Al1 Co2 Fe2 (#166) by DFT-r2SCAN => magnetic polarization J 1.71 T, spin polarization at the Fermi level -24 %
Rb2 S4 U1 Y1 (#10) by r²SCAN+rVV10 => magnetic polarization J 0.16 T, spin polarization at the Fermi level 100 %